[MACE-MPA-0 (machine-learned potential)] TaNbMo14 (Cmmm): lowest zone-centre optic mode frequency (negative when imaginary) = 104.2 cm⁻¹